Calculated properties

We ran r²SCAN on pseudocubic Si3P4 (P-43m) and found that its directionally averaged hole effective mass (harmonic mean) is 0.314 mₑ, its G_H is 62.62 GPa, its Hill-averaged Young's modulus is 148.8 GPa, its elastic stiffness coefficient c11 is 139.4 GPa and its elastic stiffness coefficient c12 is 49.52 GPa.

When YLuTaAsO8 (I-4m2) is calculated with TASK, the directionally averaged hole effective mass (harmonic mean) is 4.404 mₑ.

We ran HSE06 on YNbO4 (Cmc21) (remark: doubtful) and found that its directionally averaged hole effective mass (harmonic mean) is 2.120 mₑ.

We ran GGA-PBEsol on LaYO4 (Cm) and found that its directionally averaged hole effective mass (harmonic mean) is 1.614 mₑ, its G_H is 57.46 GPa, its Hill-averaged Young's modulus is 151.9 GPa, its ν_H is 0.322 and its speed of sound (longitudinal, polycrystalline) is 6.112 km s⁻¹.

When Rb3Br2Cl (Cmcm) is calculated with GGA-PBEsol, the directionally averaged hole effective mass (harmonic mean) is 1.600 mₑ, the G_H is 6.76 GPa, the Hill-averaged Young's modulus is 17.52 GPa, the ν_H is 0.296 and the speed of sound (longitudinal, polycrystalline) is 2.674 km s⁻¹.

We ran optB88-vdW on CsRbLi2Zn2S4 (C2) and found that its directionally averaged hole effective mass (harmonic mean) is 0.689 mₑ.

When ScYN2 (Pmmn) is calculated with r²SCAN+rVV10, the directionally averaged hole effective mass (harmonic mean) is 0.366 mₑ.

When LuScS2O6ClF (Pm) is calculated with r²SCAN (remark: doubtful), the directionally averaged hole effective mass (harmonic mean) is 3.119 mₑ.

When Mg6TeS5 (Cm) is calculated with HSE06+D3(BJ) (remark: doubtful), the directionally averaged hole effective mass (harmonic mean) is 0.637 mₑ.

We ran SCAN+rVV10 on LiTaSe2 (P-6m2) and found that its directionally averaged hole effective mass (harmonic mean) is 0.847 mₑ.

When Mg3Zn2Se5 (I-4m2) is calculated with HLE17, the directionally averaged hole effective mass (harmonic mean) is 0.656 mₑ.

We ran GGA-PBEsol on NaGaGeO4 (I-4) and found that its directionally averaged hole effective mass (harmonic mean) is 2.677 mₑ, its G_H is 23.10 GPa, its Hill-averaged Young's modulus is 59.65 GPa, its elastic stiffness coefficient c11 is 90.81 GPa and its elastic stiffness coefficient c12 is 32.64 GPa.

When InB4PSb2As2 (P1) is calculated with GGA-PBEsol, the directionally averaged hole effective mass (harmonic mean) is 0.247 mₑ, the G_H is 78.22 GPa, the Hill-averaged Young's modulus is 187.8 GPa, the Γ-point frequency of the computational cell's topmost phonon branch is 655.0 cm-1, the ΔE_mix vs. I-4 InB4PSb4 and I-4 InB4PAs4 is 23.53 meV atom⁻¹ and the ν_H is 0.200.

We ran HSE06 on BeHg4Te5 (I-4) and found that its directionally averaged hole effective mass (harmonic mean) is 0.129 mₑ.

When Ag2GaBSe3S (P1) is calculated with r²SCAN+D3(BJ), the directionally averaged hole effective mass (harmonic mean) is 0.753 mₑ and the ΔE_mix vs. I-4 Ag2GaBS4 and I-4 Ag2GaBSe4 is -0.333 meV atom⁻¹.

When Sc2GaAlN4 (P4/mmm) is calculated with r²SCAN, the directionally averaged hole effective mass (harmonic mean) is 0.306 mₑ.